DFT results

- HfN/2.1 nm HfO₂/0.5 nm SiO₂ gate stack with 3 N in the O layer and 4 Mo in the contact atomic layer: PBEsol rigid separation work of separation 7.29 J/m²
- Zr₃Si₅–Si junction (Al fraction 1/3 in atomic layer 1, doping density N = 3 × 10²⁰ cm⁻³): PBEsol work of separation 2.67 J/m², Fermi level's depth in the slab's own bands 0.00 eV
- MOS stack (gate TiC, dielectric 2.1 nm HfO₂, IL 0.7 nm SiO₂) with 3 Hf and 1 Ta at the contact plane and 3 C at the O plane: PBEsol rigid separation work of separation 9.25 J/m²
- NiSi2 on Si, type A, Pt first, 2/3 Sb in plane 0, doped to 3 × 10²⁰ cm⁻³: PBE work of separation 1.87 J/m², Fermi level's depth in the slab's own bands 0.00 eV, log10 of the n-type contact resistivity -9.39 Ω cm², log10 of the p-type contact resistivity -8.41 Ω cm²
- CoSi2 on Si, type B, 1/3 As in plane 2, doped to 3 × 10²⁰ cm⁻³: PBEsol work of separation 3.02 J/m²
- Cu Σ5(310) with B: PBE work of separation 2.96 J/m², segregation energy -1.25 eV per solute, segregation energy of the least bound solute -1.25 eV, boundary expansion 0.480 Å
- HKMG stack (TaC gate, 1.2 nm HfO₂ HK, 0.4 nm SiO₂ IL, O plane containing 3 C): PBEsol work of separation 8.99 J/m²
- TiN-gated HfO₂/SiO₂ (t_HfO₂ = 1.8 nm, t_SiO₂ = 0.7 nm, Al ×1 and Zr ×2 in cap plane, VO ×3 in O plane, vacancy ×4 in contact plane, O ×2 in 2nd plane): PBE work of separation 7.62 J/m²
- MoC electrode on the HfO₂/SiO₂ bilayer (2.2 nm/1 nm) with 3 tantalum and 1 titanium atoms at the contact plane and 2 yttrium atom(s) at the cap plane: PBE work of separation 5.15 J/m²